Q: What does PET-OMat-S (machine-learned potential) give for monoclinic CeYCu2Zn2P4 (Pc) (SL with (m, n) = (2, 2))?
A: The Voigt–Reuss–Hill shear modulus is 39.10 GPa, the VRH Young's modulus is 101.6 GPa, the Poisson's ratio (Voigt–Reuss–Hill average) is 0.299, the polycrystalline longitudinal elastic wave velocity vl is 4.951 km s⁻¹, the polycrystalline shear wave velocity is 2.650 km s⁻¹ and the elastic-constant Debye temperature TD is 334.9 K.

Q: What does PBEsol give for orthorhombic ordered Sn0.5Ge0.5O2 (Cmmm) (SL with (m, n) = (1, 1))?
A: The D_calc is 6.557 g/cm^3, the avg. NN distance rNN is 1.932 Å, the unit cell dimension a is 6.456 Å, the b is 6.560 Å, the lattice constant c is 3.054 Å and the mean interatomic distance between tin and its 6 nearest neighbouring atoms is 2.045 Å.

Task: estimate the B3LYP result for InAlPSb (Pmm2).
Answer: calculated bandgap energy 1.2 eV

Q: What does HSE06 give for an isolated sheet of ScSbTe3 (180°-twisted bilayer, Te-on-Sb stacking) (remark: doubtful: the step to a band edge, which was taken from another method's bands, may not hold here)?
A: The calculated minimum direct energy gap is 0.285 eV.

Q: What does PET-OMat-S+D3(BJ) (machine-learned potential) give for trigonal CdMgZn2Se2S2 (P3m1) (SL with (m, n) = (2, 2))?
A: The enthalpy of formation is -0.8 eV per atom.

Q: What does r2SCAN+D3(BJ) give for an isolated sheet of ordered GaTe0.5Se0.5 (remark: doubtful)?
A: The E_vac − E_CBM is 4.0 eV.

Q: What does MACE-MPA-0 (machine-learned potential) give for rhombohedral Hf3Zr3C2N2 (R32) (SL with (m, n) = (1, 1))?
A: The enthalpy of formation is -1.1 eV per atom.

Q: What does PBE give for trigonal Pd3CoS2Te2 (P3m1)?
A: The calculated bandgap energy is 0.0 eV.